1. NaCN2H (space group Pbcm): DFT-r2SCAN formation enthalpy -0.3 eV atom⁻¹
2. La3Cu3P4 (lanthanum copper phosphide) (space group I-43d): DFT-r2SCAN formation enthalpy -1.0 eV atom⁻¹